Relaxed structures from a DFT study of Si on Ga's site at the perfect screw dislocation in GaAs (F-43m)

They can include metastable forms and reference structures, such as a clean host or a free molecule. Learned potentials proposed many of the starting structures, and made any amorphous part.

The defect in the dipole's cell (As288Ga287Si, charge -1), relaxed in r2SCAN:
576
Lattice="21.2493 -19.6576 2.0034 20.655 19.6576 -2.0062 0 0 16.0337" pbc="T T T"
Ga 30.108 10.235 -0.961
Ga 13.84 6.896 -0.679
As 13.842 9.349 -0.747
As 27.775 9.475 -0.741
As 25.46 6.193 -0.562
Ga 16.158 10.178 -0.597
Ga 23.127 10.26 -0.563
As 16.157 12.631 -0.557
Ga 25.433 13.557 -0.585
As 18.513 6.122 -0.504
Ga 20.824 6.964 -0.486
As 20.814 9.419 -0.526
As 23.118 12.717 -0.5
Ga 18.464 13.474 -0.469
Ga 18.542 3.67 -0.361
As 18.441 15.926 -0.316
Ga 20.737 16.782 -0.287
Ga 40.728 0.396 0.038
As 20.654 19.231 -0.013
Ga 5.79 0.484 0.119
Ga 29.891 0.599 0.194
Ga 14.124 -2.954 0.382
Ga 27.992 -2.84 0.441
As 5.688 2.924 0.389
Ga 35.977 3.595 0.451
As 33.668 2.716 0.616
Ga 8.003 3.701 0.62
As 11.855 -3.881 0.695
As 8.01 6.167 0.73
As 30.407 -6.961 0.817
Ga 11.813 -6.297 0.778
Ga 31.291 6.945 0.918
As 10.336 9.409 0.976
As 31.292 9.405 0.992
As 9.462 -6.967 1.127
Ga 10.33 6.949 1.058
Ga 32.73 -6.194 1.163
As 32.737 -3.743 1.195
As 28.944 6.244 1.228
Ga 12.665 10.193 1.211
As 12.727 2.787 1.329
Ga 28.95 3.818 1.287
Ga 26.618 10.28 1.306
As 15.018 6.095 1.372
As 17.326 9.379 1.426
As 24.298 9.455 1.427
As 26.618 12.742 1.373
Ga 14.979 13.457 1.43
Ga 7.042 -2.767 1.534
Ga 15.031 3.637 1.518
As 21.993 6.155 1.527
Ga 17.334 6.924 1.475
Ga 24.304 6.999 1.455
Ga 19.638 10.218 1.478
As 19.627 12.672 1.531
Ga 21.935 13.514 1.528
As 4.742 -3.64 1.593
Ga 35.038 -2.934 1.578
As 26.653 2.918 1.556
As 10.712 -0.565 1.661
As 19.713 2.85 1.68
Ga 22.016 3.7 1.666
As 21.899 15.967 1.689
Ga 26.583 0.455 1.83
Ga 12.946 0.372 1.917
As 17.503 -0.454 2.025
As 34.881 -0.503 1.965
As 24.329 -0.397 1.967
Ga 37.199 0.35 2.025
Ga 2.276 0.437 2.015
Ga 19.796 0.403 1.972
As 6.958 -0.332 2.102
As 20.003 -16.811 2.308
Ga 22.304 -15.956 2.317
As 22.201 -3.691 2.28
Ga 17.572 -2.906 2.273
Ga 24.507 -2.837 2.312
As 22.281 -13.502 2.449
As 19.924 -6.99 2.44
Ga 22.235 -6.144 2.44
As 15.27 -3.754 2.404
As 37.154 2.796 2.41
Ga 4.531 3.734 2.41
Ga 17.62 -12.751 2.501
Ga 24.591 -12.663 2.518
As 17.618 -10.291 2.548
As 24.59 -10.207 2.543
Ga 19.932 -9.447 2.493
Ga 15.28 -6.209 2.542
As 29.259 -3.654 2.534
As 15.305 -13.595 2.603
As 26.905 -6.912 2.587
Ga 10.613 -2.913 2.615
Ga 26.902 -9.363 2.67
Si 30.02 0.586 2.711
As 9.175 3.016 2.721
Ga 12.966 -9.483 2.768
As 12.97 -7.032 2.778
Ga 29.234 -6.105 2.755
Ga 32.493 3.591 2.751
As 32.463 6.068 2.848
Ga 31.566 -2.844 3.126
Ga 9.076 0.611 3.07
As 11.523 6.115 3.131
Ga 30.116 10.239 3.05
As 33.913 -7.015 3.202
Ga 8.291 -6.1 3.196
As 30.129 2.91 3.228
Ga 11.523 3.648 3.227
Ga 13.841 6.927 3.332
Ga 27.791 6.993 3.289
As 13.832 9.387 3.263
As 27.788 9.453 3.279
As 8.317 -3.629 3.368
As 25.472 6.182 3.45
Ga 16.153 10.197 3.411
Ga 23.123 10.253 3.446
Ga 25.427 13.549 3.415
As 18.505 6.112 3.502
Ga 20.817 6.957 3.52
As 20.81 9.413 3.48
As 16.142 12.651 3.45
As 23.114 12.708 3.505
Ga 18.453 13.487 3.541
As 36.212 -3.752 3.58
As 16.218 2.811 3.582
Ga 18.53 3.657 3.647
Ga 25.498 3.726 3.562
Ga 38.509 -2.908 3.703
Ga 3.543 -2.833 3.656
As 23.193 2.885 3.686
As 18.421 15.941 3.694
Ga 20.72 16.79 3.725
As 27.962 -0.294 3.753
As 38.432 -0.46 3.975
As 3.385 -0.394 4
As 20.972 -0.424 3.996
Ga 16.263 0.372 3.965
Ga 23.256 0.436 3.969
Ga 40.724 0.396 4.019
As 20.63 19.239 4.006
As 31.451 -0.622 4.07
As 13.935 -0.483 4.069
Ga 33.715 0.296 4.082
Ga 5.651 0.442 4.081
As 23.478 -16.771 4.296
Ga 18.808 -16.009 4.343
As 18.741 -3.73 4.289
Ga 21.043 -2.874 4.257
Ga 18.761 -6.185 4.439
As 25.738 -3.607 4.367
Ga 14.079 -2.928 4.389
Ga 28.077 -2.76 4.414
As 5.709 2.911 4.398
As 18.795 -13.549 4.484
As 25.763 -13.47 4.528
Ga 21.108 -12.699 4.462
As 21.108 -10.239 4.499
Ga 23.424 -9.391 4.531
As 16.452 -7.029 4.53
As 23.425 -6.93 4.467
Ga 25.746 -6.075 4.549
Ga 35.945 3.598 4.481
Ga 16.452 -9.487 4.57
Ga 14.134 -12.786 4.656
Ga 28.076 -12.643 4.695
As 14.14 -10.328 4.72
As 28.081 -10.19 4.697
As 11.746 -3.665 4.681
As 33.64 2.739 4.679
Ga 7.997 3.841 4.679
As 30.417 -6.939 4.83
Ga 11.76 -6.152 4.778
As 7.989 6.263 4.752
Ga 30.406 -9.394 4.924
Ga 31.293 6.913 4.927
As 10.339 9.431 4.981
As 31.29 9.382 4.994
As 9.453 -6.952 5.143
Ga 10.335 6.972 5.062
Ga 32.752 -6.182 5.176
As 32.747 -3.757 5.203
As 28.981 6.109 5.233
Ga 12.661 10.223 5.235
Ga 26.609 10.283 5.303
As 12.719 2.736 5.365
Ga 28.99 3.626 5.4
As 15.013 6.076 5.373
As 17.325 9.376 5.427
As 24.296 9.445 5.432
As 26.603 12.736 5.379
Ga 7.06 -2.809 5.506
Ga 15.028 3.612 5.532
As 21.989 6.154 5.531
Ga 17.329 6.919 5.48
Ga 24.302 6.987 5.461
Ga 19.638 10.218 5.483
As 19.631 12.674 5.532
Ga 14.975 13.467 5.451
Ga 21.941 13.52 5.531
As 4.747 -3.655 5.591
Ga 35.035 -2.922 5.588
As 26.654 2.916 5.585
Ga 9.039 0.559 5.675
As 19.714 2.849 5.681
Ga 22.019 3.701 5.666
As 21.911 15.976 5.686
Ga 26.836 0.484 5.849
Ga 19.785 0.399 5.94
As 17.501 -0.463 5.966
As 35.014 -0.492 6
As 6.832 -0.387 6.03
As 24.501 -0.377 5.967
Ga 37.277 0.35 6.024
Ga 12.848 0.33 6.131
Ga 2.269 0.439 6.057
As 19.997 -16.812 6.31
Ga 22.299 -15.961 6.317
As 22.226 -3.678 6.29
Ga 17.563 -2.911 6.264
Ga 24.537 -2.821 6.32
Ga 22.246 -6.135 6.448
As 15.263 -3.764 6.383
As 37.171 2.797 6.412
Ga 4.527 3.733 6.39
As 22.286 -13.504 6.454
Ga 17.615 -12.747 6.513
Ga 24.597 -12.656 6.525
As 24.596 -10.2 6.549
Ga 19.934 -9.441 6.504
As 19.932 -6.983 6.452
Ga 15.277 -6.219 6.535
As 15.302 -13.591 6.626
As 17.62 -10.286 6.561
As 26.919 -6.904 6.593
As 29.278 -3.593 6.57
Ga 12.96 -9.493 6.741
Ga 26.915 -9.365 6.671
As 12.96 -7.035 6.724
As 9.17 2.874 6.652
Ga 29.241 -6.055 6.758
Ga 10.609 -3.016 6.826
Ga 32.418 3.595 6.834
As 32.461 6.077 6.875
As 10.694 -0.59 7.083
As 31.71 -0.408 7.116
As 11.508 6.109 7.13
Ga 30.11 10.224 7.05
As 33.902 -6.978 7.241
Ga 8.27 -6.111 7.214
Ga 31.611 -2.815 7.159
Ga 11.479 3.647 7.199
Ga 27.789 6.992 7.247
Ga 13.838 6.903 7.33
As 13.84 9.358 7.254
As 27.782 9.446 7.259
As 8.272 -3.652 7.405
As 30.126 2.799 7.397
Ga 16.156 10.185 7.416
Ga 23.127 10.259 7.45
Ga 25.432 13.558 7.426
As 18.513 6.122 7.508
As 25.474 6.171 7.451
Ga 20.824 6.963 7.527
As 20.814 9.419 7.486
As 16.154 12.638 7.452
As 23.117 12.716 7.512
Ga 18.462 13.479 7.545
As 36.201 -3.743 7.601
As 16.242 2.815 7.594
Ga 18.542 3.67 7.649
Ga 25.493 3.715 7.605
Ga 38.498 -2.902 7.726
Ga 3.558 -2.824 7.655
As 23.183 2.884 7.688
As 18.438 15.932 7.693
Ga 20.736 16.786 7.726
Ga 23.257 0.433 7.919
As 38.42 -0.454 8.02
As 3.483 -0.381 8.01
As 20.951 -0.419 7.975
As 27.843 -0.376 7.983
Ga 16.427 0.379 7.963
Ga 40.705 0.398 8.045
As 20.651 19.235 7.991
As 14.186 -0.506 8.053
Ga 33.763 0.285 8.1
Ga 5.786 0.485 8.132
As 23.47 -16.767 8.305
Ga 18.813 -16.001 8.349
As 18.729 -3.72 8.291
Ga 21.034 -2.868 8.253
Ga 18.755 -6.177 8.444
As 25.707 -3.654 8.387
Ga 14.122 -2.957 8.396
As 5.686 2.925 8.403
As 18.802 -13.545 8.489
As 25.765 -13.467 8.538
Ga 21.111 -12.7 8.466
As 21.108 -10.244 8.505
Ga 23.421 -9.401 8.539
As 16.442 -7.017 8.538
As 23.415 -6.946 8.476
Ga 28.021 -2.799 8.457
Ga 35.973 3.617 8.478
Ga 16.445 -9.476 8.578
Ga 25.731 -6.105 8.557
Ga 30.066 0.465 8.568
Ga 8.002 3.701 8.635
Ga 14.124 -12.76 8.67
Ga 28.072 -12.62 8.737
As 14.125 -10.292 8.729
As 28.081 -10.17 8.721
As 11.853 -3.884 8.71
As 33.686 2.747 8.688
As 8.009 6.167 8.744
As 30.415 -6.92 8.837
Ga 11.812 -6.301 8.792
Ga 30.412 -9.385 8.935
Ga 31.291 6.95 8.932
As 10.338 9.408 8.986
As 31.293 9.411 9.008
As 9.461 -6.975 9.139
Ga 10.33 6.948 9.071
Ga 32.726 -6.116 9.213
As 28.943 6.255 9.246
Ga 12.672 10.178 9.22
As 32.71 -3.643 9.287
As 12.727 2.785 9.342
Ga 28.962 3.831 9.32
Ga 26.62 10.275 9.305
As 15.019 6.091 9.379
As 17.328 9.377 9.436
As 24.3 9.451 9.436
As 26.619 12.738 9.38
Ga 7.041 -2.768 9.547
Ga 15.031 3.635 9.528
As 21.994 6.153 9.537
Ga 17.334 6.922 9.487
Ga 24.308 6.994 9.462
Ga 19.64 10.216 9.49
As 19.63 12.671 9.542
Ga 14.991 13.443 9.452
Ga 21.937 13.514 9.54
As 4.74 -3.64 9.604
Ga 35.037 -2.927 9.624
As 26.668 2.906 9.602
As 10.712 -0.567 9.676
As 19.711 2.849 9.69
Ga 22.014 3.697 9.674
As 21.902 15.967 9.7
Ga 12.946 0.37 9.931
Ga 26.606 0.434 9.898
As 17.504 -0.453 10.03
As 24.337 -0.397 9.99
Ga 2.274 0.438 10.025
Ga 19.799 0.402 9.969
As 34.976 -0.49 10.052
As 6.956 -0.332 10.114
Ga 37.262 0.376 10.074
As 20 -16.808 10.318
Ga 22.302 -15.954 10.329
As 22.199 -3.691 10.294
Ga 17.572 -2.904 10.283
Ga 24.502 -2.837 10.324
As 15.271 -3.752 10.417
As 37.18 2.82 10.425
Ga 4.53 3.732 10.425
As 22.282 -13.499 10.463
Ga 17.627 -12.74 10.518
Ga 24.594 -12.659 10.532
Ga 19.935 -9.443 10.508
As 19.925 -6.987 10.455
Ga 22.235 -6.144 10.454
As 15.316 -13.576 10.625
As 17.623 -10.282 10.564
As 24.595 -10.201 10.559
As 26.916 -6.897 10.61
Ga 15.281 -6.206 10.555
As 29.27 -3.607 10.605
Ga 10.612 -2.914 10.629
Ga 26.909 -9.352 10.687
As 9.174 3.014 10.736
Ga 12.967 -9.479 10.782
As 12.971 -7.028 10.793
Ga 29.248 -6.077 10.782
Ga 32.486 3.654 10.782
As 32.476 6.117 10.875
Ga 9.074 0.609 11.084
Ga 29.963 0.654 11.063
As 11.524 6.108 11.144
Ga 30.115 10.249 11.062
As 33.929 -7.033 11.206
Ga 8.291 -6.102 11.207
Ga 11.523 3.643 11.241
Ga 31.575 -2.882 11.346
As 30.124 3.062 11.312
Ga 13.846 6.91 11.344
Ga 27.776 7.026 11.292
As 13.841 9.365 11.27
As 27.782 9.477 11.29
As 8.316 -3.63 11.381
Ga 16.16 10.182 11.427
Ga 25.43 13.546 11.427
As 18.505 6.111 11.515
As 25.466 6.191 11.464
Ga 20.818 6.955 11.532
As 20.811 9.411 11.493
Ga 23.125 10.253 11.457
As 16.157 12.635 11.466
As 23.116 12.708 11.518
As 36.236 -3.766 11.598
As 16.216 2.812 11.595
Ga 25.483 3.734 11.577
Ga 18.465 13.478 11.557
Ga 38.53 -2.91 11.724
Ga 3.545 -2.833 11.669
As 23.179 2.89 11.699
Ga 18.529 3.656 11.659
As 18.44 15.931 11.71
Ga 20.735 16.787 11.742
As 27.854 -0.333 11.919
As 38.486 -0.46 12.005
As 3.384 -0.394 12.012
As 20.945 -0.425 12.002
Ga 16.265 0.373 11.976
Ga 23.217 0.441 11.965
Ga 40.765 0.399 12.044
As 20.652 19.236 12.031
As 13.937 -0.481 12.083
Ga 5.651 0.44 12.094
Ga 33.893 0.364 12.135
As 23.477 -16.771 12.309
As 18.734 -3.728 12.303
Ga 21.033 -2.874 12.267
Ga 18.829 -15.997 12.36
As 25.689 -3.639 12.393
Ga 14.08 -2.926 12.404
Ga 27.994 -2.769 12.45
As 31.638 -0.544 12.382
As 5.707 2.908 12.413
As 18.804 -13.54 12.5
As 25.761 -13.472 12.543
Ga 21.114 -12.697 12.478
As 21.106 -10.24 12.515
Ga 23.42 -9.399 12.547
As 16.453 -7.021 12.546
As 23.411 -6.942 12.484
Ga 18.761 -6.181 12.453
Ga 35.99 3.63 12.491
Ga 16.458 -9.475 12.585
Ga 25.726 -6.097 12.568
Ga 14.146 -12.758 12.671
Ga 28.075 -12.65 12.711
As 14.147 -10.306 12.738
As 28.078 -10.198 12.713
As 11.746 -3.661 12.696
As 33.683 2.789 12.684
Ga 7.995 3.834 12.695
As 30.417 -6.964 12.849
Ga 11.761 -6.147 12.793
As 7.987 6.255 12.769
Ga 30.406 -9.418 12.939
Ga 31.282 6.947 12.938
As 10.342 9.409 12.997
As 31.289 9.407 13.013
Ga 10.334 6.955 13.078
As 9.453 -6.944 13.158
Ga 32.77 -6.288 13.198
Ga 12.675 10.169 13.25
As 32.81 -3.87 13.259
As 28.947 6.205 13.267
Ga 26.605 10.292 13.323
As 12.72 2.736 13.383
Ga 28.935 3.753 13.366
As 15.014 6.073 13.393
As 17.328 9.37 13.447
As 24.293 9.453 13.449
As 26.602 12.743 13.398
Ga 7.061 -2.81 13.522
As 21.986 6.157 13.548
Ga 17.331 6.913 13.498
Ga 24.296 6.998 13.473
Ga 19.642 10.213 13.5
Ga 14.99 13.439 13.466
Ga 21.946 13.516 13.549
As 4.748 -3.657 13.605
Ga 35.082 -2.962 13.613
As 26.63 2.931 13.6
Ga 15.029 3.609 13.551
As 19.636 12.669 13.551
Ga 9.039 0.557 13.691
As 19.706 2.851 13.698
Ga 22.009 3.704 13.681
As 21.916 15.972 13.707
Ga 26.673 0.483 13.86
As 17.493 -0.461 13.983
As 35.129 -0.517 14.003
As 6.831 -0.388 14.045
As 24.386 -0.381 13.992
Ga 19.773 0.401 13.955
Ga 12.851 0.33 14.148
Ga 2.285 0.437 14.079
Ga 37.374 0.366 14.06
As 20.012 -16.81 14.326
Ga 22.31 -15.96 14.336
As 22.199 -3.685 14.308
Ga 17.561 -2.909 14.282
Ga 24.499 -2.825 14.337
As 15.262 -3.761 14.4
As 37.196 2.804 14.425
Ga 4.529 3.729 14.409
As 22.287 -13.505 14.472
Ga 17.63 -12.736 14.529
Ga 24.597 -12.663 14.543
Ga 19.936 -9.44 14.521
As 19.925 -6.984 14.469
Ga 22.236 -6.141 14.466
As 15.317 -13.568 14.641
As 17.624 -10.278 14.578
As 24.589 -10.209 14.567
As 26.9 -6.93 14.61
Ga 15.278 -6.214 14.552
As 29.222 -3.66 14.579
Ga 26.908 -9.386 14.689
As 12.961 -7.025 14.742
As 9.169 2.872 14.67
Ga 12.962 -9.48 14.758
Ga 29.224 -6.116 14.779
Ga 10.611 -3.014 14.844
Ga 32.444 3.633 14.806
As 32.458 6.101 14.88
As 31.641 -0.598 14.97
Ga 31.567 -3.034 15.149
As 10.695 -0.589 15.1
Ga 8.27 -6.107 15.232
Ga 11.479 3.644 15.218
As 11.508 6.106 15.151
As 33.929 -7.047 15.253
As 30.108 2.906 15.322
Ga 27.768 7.03 15.284
As 8.273 -3.649 15.423
As 36.23 -3.769 15.622
As 16.242 2.817 15.616
Ga 25.471 3.741 15.602
Ga 38.523 -2.914 15.739
Ga 3.563 -2.828 15.673
As 23.169 2.891 15.706
As 27.724 -0.421 15.919
Ga 33.803 0.291 15.939
As 3.489 -0.384 16.033
As 20.916 -0.421 16.004
Ga 16.429 0.381 15.986
Ga 23.204 0.439 15.952
As 14.187 -0.504 16.074
As 38.452 -0.469 16.054
As 23.474 -16.769 16.326
As 18.722 -3.722 16.312
Ga 21.024 -2.87 16.277
Ga 18.837 -15.996 16.368
As 25.678 -3.665 16.394
As 18.807 -13.542 16.507
Ga 21.115 -12.7 16.485
As 21.106 -10.246 16.523
As 23.405 -6.953 16.493
Ga 18.752 -6.178 16.463
As 25.763 -13.473 16.557
Ga 16.447 -9.475 16.596
Ga 23.418 -9.406 16.556
As 16.44 -7.017 16.557
Ga 25.719 -6.118 16.574
Ga 14.13 -12.753 16.682
As 14.125 -10.287 16.746
As 28.075 -10.185 16.74
Ga 28.07 -12.632 16.755
Ga 30.41 -9.416 16.95
